DFT results

Task: estimate the transition-state theory on rev-vdW-DF2//r²SCAN+rVV10 result for the reaction HfCp(NMe2)3 → C11H22HfN3* + H* (by C-H scission; HfCp(NMe2)3 = (cyclopentadienyl)tris(dimethylamido)hafnium) at a full inhibitor layer of 1,3-dimethylimidazol-2-ylidene (bound by IMe → C5H7N2* + ½ H2; 3.4 per nm²), less one molecule per cell, on bare Cu(111) (1.48 nm² cell, gas at 10 Pa) (remark: not checked against measurements; a higher saddle may lie on the way; an unconfirmed saddle; the inhibitors move aside, over an unknown barrier; with estimated vibrations).
Answer: Arrhenius activation energy of the surface reaction starting from the adsorbed state at 250 °C 1.61 eV, common logarithm of the forward reaction rate coefficient (per second, from the adsorbed state) at 250 °C -2.8 and log10 of the reactive sticking coefficient at 250 °C -15.6

Task: estimate the transition-state theory on optB88-vdW//r²SCAN+rVV10 result for the reaction O-[C6H11]* + HfCl4 → O-HfCl3* + [C6H11]Cl at a full inhibitor layer of 3-hexyne (bound by hexyne + H* → C6H11*; 2.7 per nm²) on a-MoO3 surface (4.1 OH nm⁻²) representing the native oxide of molybdenum (cell footprint 1.46 nm², gas pressure set to 10 Pa) (remark: not checked against measurements; from a constrained structure, not a true saddle; its electronic state is in doubt; one patch of a glass that a learned potential made; other bonds change too; with estimated vibrations).
Answer: Arrhenius activation energy of the surface reaction starting from the adsorbed state at 250 °C 0.91 eV, common logarithm of the forward reaction rate coefficient (per second, from the adsorbed state) at 250 °C 4.8, log10(k_−1/s⁻¹) for the reverse step at 250 °C 8.2 and log10 of the reactive sticking coefficient at 250 °C -2.9

Q: What does transition-state theory on rev-vdW-DF2//r²SCAN+rVV10 give for the reaction Mo(NMe2)4 → C8H23MoN4* + H* (by C-H scission; Mo(NMe2)4 = tetrakis(dimethylamido)molybdenum) on bare Pt(111) (1.07 nm² cell, gas at 10 Pa) (remark: this method missed its lab check on sticking probabilities; with estimated vibrations)?
A: The Arrhenius activation energy of the surface reaction starting from the adsorbed state at 250 °C is 0.69 eV, the common logarithm of the forward reaction rate coefficient (per second, from the adsorbed state) at 250 °C is 7.4 and the log10(k_−1/s⁻¹) for the reverse step at 250 °C is 5.8.

Q: What does transition-state theory on rev-vdW-DF2//r²SCAN+rVV10 give for the reaction WCl5 → WCl4* + Cl* at a full inhibitor layer of butanethiol (bound by BuSH → C4H9* + S* + ½ H2; 2.7 per nm²) on W(110) (clean surface) (cell footprint 1.48 nm², gas pressure set to 10 Pa) (remark: not checked against measurements; from a constrained structure, not a true saddle; the adsorbed precursor is ionized, so this holds only at about one per cell; the inhibitors move aside, over an unknown barrier; the rate leaves out the wait in a deeper state, so may be far too fast; the top may be a constrained point on the way into the layer; with estimated vibrations)?
A: The Arrhenius activation energy of the surface reaction starting from the adsorbed state at 400 °C is 0.37 eV, the common logarithm of the forward reaction rate coefficient (per second, from the adsorbed state) at 400 °C is 9.4 and the log10 of the forward turnover frequency in s⁻¹ at 400 °C, neglecting the reverse reaction is 4.0.

Q: What does transition-state theory on optB88-vdW//r²SCAN+rVV10 give for the reaction Ru(tmm)(CO)3 → Ru(tmm)(CO)2* + CO* (Ru(tmm)(CO)3 = tricarbonyl(trimethylenemethane)ruthenium) at a full inhibitor layer of 3-hexyne (bound by hexyne → C6H9* + ½ H2; 3.3 per nm²) on Mo(110) (clean surface) (cell footprint 1.54 nm², gas pressure set to 10 Pa) (remark: not checked against measurements; from a constrained structure, not a true saddle; with estimated vibrations)?
A: The Arrhenius activation energy of the surface reaction starting from the adsorbed state at 250 °C is 1.72 eV, the common logarithm of the forward reaction rate coefficient (per second, from the adsorbed state) at 250 °C is -5.8, the log10(k_−1/s⁻¹) for the reverse step at 250 °C is -4.0 and the log10 of the reactive sticking coefficient at 250 °C is -18.4.

Q: What does transition-state theory on HSE06-D3(BJ)//r²SCAN+rVV10 give for the reaction Ru(PhEt)(Et-chd) → Ru(PhEt)* + Et-chd (Ru(PhEt)(Et-chd) = (1-ethyl-1,4-cyclohexadiene)(ethylbenzene)ruthenium) on amorphous TiO2 with 4.1 OH per 100 Å² of surface (cell footprint 1.46 nm², gas pressure set to 10 Pa) (remark: r2SCAN+rVV10 missed its lab check on sticking probabilities; a higher saddle may lie on the way; a lower path may exist; an upper limit; crowded by its periodic images; its electronic state is in doubt; may be too low, as electrons probably enter the slab's coarsely sampled conduction band; one patch of a glass that a learned potential made)?
A: The Arrhenius activation energy of the surface reaction starting from the adsorbed state at 250 °C is 1.54 eV and the common logarithm of the forward reaction rate coefficient (per second, from the adsorbed state) at 250 °C is -2.0.

Q: What does transition-state theory on optB88-vdW//r²SCAN+rVV10 give for the reaction [C4H9S]* + MoO2Cl2 → Cl* + [C4H9S]MoO2Cl at a full inhibitor layer of butanethiol (bound by BuSH + OH* → C4H9S* + H2O; 5.2 per nm²) on amorphous InGaZnO4 with 6.9 OH per nm² (1.16 nm² cell, gas at 10 Pa) (remark: not checked against measurements; from a constrained structure, not a true saddle; one patch of a glass that a learned potential made; the slab has a lower form; the top may be a constrained point on the way into the layer; with estimated vibrations)?
A: The Arrhenius activation energy of the surface reaction starting from the adsorbed state at 400 °C is 0.47 eV, the common logarithm of the forward reaction rate coefficient (per second, from the adsorbed state) at 400 °C is 8.7, the log10(k_−1/s⁻¹) for the reverse step at 400 °C is 8.2 and the log10 of the reactive sticking coefficient at 400 °C is -4.8.

Q: What does transition-state theory on r²SCAN+rVV10 give for the reaction N-H* + Mo(NMe2)4 → N-Mo(NMe2)3* + HNMe2 (Mo(NMe2)4 = tetrakis(dimethylamido)molybdenum) at a full inhibitor layer of acetylacetone (enol) (bound by Hacac + NH2* → C5H7O2* + NH3; 3.4 per nm²), less one molecule per cell, on amorphous Si3N4 with 4.3 NH2 and 4.3 NH per nm² (1.16 nm² cell, gas at 10 Pa) (remark: not checked against measurements; its edge-sharing tetrahedra may be unusually reactive; one patch of a glass that a learned potential made; the slab has a lower form; with estimated vibrations)?
A: The Arrhenius activation energy of the surface reaction starting from the adsorbed state at 250 °C is 3.67 eV, the log10 of the first-order pre-exponential factor for reaction of the adsorbed species in s⁻¹ at 250 °C is 13.1, the common logarithm of the forward reaction rate coefficient (per second, from the adsorbed state) at 250 °C is -22.2 and the log10 of the reactive sticking coefficient at 250 °C is -32.3.

Q: What does transition-state theory on optB88-vdW//r²SCAN+rVV10 give for the reaction OH* + MeSO3H → O3SMe* + H2O (MeSO3H = methanesulfonic acid) on methylated amorphous SiO2 with 2.8 × 10¹⁴ Si-CH3/cm² and 1.4 × 10¹⁴ OH/cm² (SiOCH model) (cell footprint 1.45 nm², gas pressure set to 10 Pa) (remark: r2SCAN+rVV10 missed its lab check on sticking probabilities; a higher saddle may lie on the way; a lower path may exist; one patch of a glass that a learned potential made; the saddle covers only part of the step; the slab may have a lower form)?
A: The Arrhenius activation energy of the surface reaction starting from the adsorbed state at 250 °C is 1.00 eV, the common logarithm of the forward reaction rate coefficient (per second, from the adsorbed state) at 250 °C is 2.6, the log10(k_−1/s⁻¹) for the reverse step at 250 °C is 4.2 and the log10 of the reactive sticking coefficient at 250 °C is -5.5.

Q: What does transition-state theory on rev-vdW-DF2//r²SCAN+rVV10 give for the reaction O-H* + MoO2Cl2 → O-MoO2Cl* + HCl at a full inhibitor layer of aniline (bound by aniline + OH* → C6H6N* + H2O; 3.9 per nm²), less one molecule per cell, on amorphous Ta2O5 with 4.7 OH per 100 Å² of surface (cell footprint 1.27 nm², gas pressure set to 10 Pa) (remark: not checked against measurements; one patch of a glass that a learned potential made; the slab has a lower form; with estimated vibrations)?
A: The Arrhenius activation energy of the surface reaction starting from the adsorbed state at 400 °C is 0.62 eV, the common logarithm of the forward reaction rate coefficient (per second, from the adsorbed state) at 400 °C is 8.5, the log10(k_−1/s⁻¹) for the reverse step at 400 °C is 10.1 and the log10 of the reactive sticking coefficient at 400 °C is -5.8.

Q: What does transition-state theory on r²SCAN+rVV10 give for the reaction [C4H9O3P]H* + RuCp2 → [C4H9O3P]Ru(C5H5)* + CpH (RuCp2 = bis(cyclopentadienyl)ruthenium) at a full inhibitor layer of butylphosphonic acid (bound by BuPO3H2 → PC4H10O3* + ½ H2; 5.6 per nm²) on clean (100) surface of TiN (cell footprint 1.78 nm², gas pressure set to 10 Pa) (remark: not checked against measurements; from a constrained structure, not a true saddle; its electronic state is in doubt; with estimated vibrations)?
A: The Arrhenius activation energy of the surface reaction starting from the adsorbed state at 250 °C is 8.93 eV, the log10 of the first-order pre-exponential factor for reaction of the adsorbed species in s⁻¹ at 250 °C is 12.8 and the common logarithm of the forward reaction rate coefficient (per second, from the adsorbed state) at 250 °C is -73.3.

Task: estimate the transition-state theory on optB88-vdW//r²SCAN+rVV10 result for the reaction MoOF4 → MoOF3* + F* on Ru(0001) (clean surface) (cell footprint 1.01 nm², gas pressure set to 10 Pa) (remark: r2SCAN+rVV10 missed its lab check on sticking probabilities; a higher saddle may lie on the way; the adsorbed molecule has a nearly broken bond).
Answer: Arrhenius activation energy of the surface reaction starting from the adsorbed state at 250 °C 0.15 eV, common logarithm of the forward reaction rate coefficient (per second, from the adsorbed state) at 250 °C 11.3 and log10 of the forward turnover frequency in s⁻¹ at 250 °C, neglecting the reverse reaction 4.2

Q: What does transition-state theory on HSE06-D3(BJ)//r²SCAN+rVV10 give for the reaction O-H* + butanal → O-(butanal·H)* on amorphous WO3 with 4.1 OH/nm² (model of the native oxide on W) (cell footprint 1.46 nm², gas pressure set to 10 Pa) (remark: r2SCAN+rVV10 missed its lab check on sticking probabilities; one patch of a glass that a learned potential made)?
A: The Arrhenius activation energy of the surface reaction starting from the adsorbed state at 250 °C is 0.43 eV, the common logarithm of the forward reaction rate coefficient (per second, from the adsorbed state) at 250 °C is 7.6, the log10(k_−1/s⁻¹) for the reverse step at 250 °C is 10.9 and the log10 of the forward turnover frequency in s⁻¹ at 250 °C, neglecting the reverse reaction is 3.1.

Q: What does transition-state theory on rev-vdW-DF2//r²SCAN+rVV10 give for the reaction [C4H10O3P]H* + Ru(EtCp)2 → [C4H10O3P]Ru(EtCp)* + EtCpH (Ru(EtCp)2 = bis(ethylcyclopentadienyl)ruthenium) at a full inhibitor layer of butylphosphonic acid (bound by BuPO3H2 + OH* → PC4H10O3* + H2O; 4.5 per nm²), less one molecule per cell, on m-ZrO2(-111) hydroxylated with 4.5 bridging OH nm⁻² (cell footprint 1.33 nm², gas pressure set to 10 Pa) (remark: not checked against measurements; from a constrained structure, not a true saddle; the reference layer relaxed to a lower form; with estimated vibrations)?
A: The Arrhenius activation energy of the surface reaction starting from the adsorbed state at 250 °C is 2.82 eV, the common logarithm of the forward reaction rate coefficient (per second, from the adsorbed state) at 250 °C is -14.7, the log10(k_−1/s⁻¹) for the reverse step at 250 °C is 2.9 and the log10 of the reactive sticking coefficient at 250 °C is -25.4.

Task: estimate the transition-state theory on optB88-vdW//r²SCAN+rVV10 result for the reaction [C4H10O3P]* + Ru(tmm)(CO)3 → [C4H10O3P]Ru(tmm)(CO)2* + CO (Ru(tmm)(CO)3 = tricarbonyl(trimethylenemethane)ruthenium) at a full inhibitor layer of butylphosphonic acid (bound by BuPO3H2 + OH* → PC4H10O3* + H2O; 3.3 per nm²), less one molecule per cell, on amorphous HfO2 with 6.7 OH per 100 Å² of surface (cell footprint 1.19 nm², gas pressure set to 10 Pa) (remark: not checked against measurements; an unconfirmed saddle; one patch of a glass that a learned potential made; with estimated vibrations).
Answer: Arrhenius activation energy of the surface reaction starting from the adsorbed state at 250 °C 1.83 eV, common logarithm of the forward reaction rate coefficient (per second, from the adsorbed state) at 250 °C -4.4, log10(k_−1/s⁻¹) for the reverse step at 250 °C 9.4 and log10 of the reactive sticking coefficient at 250 °C -12.4

Q: What does transition-state theory on optB88-vdW//r²SCAN+rVV10 give for the reaction [C2H3O2]* + Ru(EtCp)2 → EtCp* + [C2H3O2]Ru(EtCp)* (Ru(EtCp)2 = bis(ethylcyclopentadienyl)ruthenium) at a full inhibitor layer of acetic acid (bound by AcOH + OH* → C2H3O2* + H2O; 5.4 per nm²) on amorphous Al2O3 with 7.2 OH per 100 Å² of surface (cell footprint 1.11 nm², gas pressure set to 10 Pa) (remark: not checked against measurements; crowded by its periodic images; from a constrained structure, not a true saddle; one patch of a glass that a learned potential made; the reference layer relaxed to a lower form; the slab has a lower form; with estimated vibrations)?
A: The Arrhenius activation energy of the surface reaction starting from the adsorbed state at 250 °C is 5.08 eV and the common logarithm of the forward reaction rate coefficient (per second, from the adsorbed state) at 250 °C is -37.1.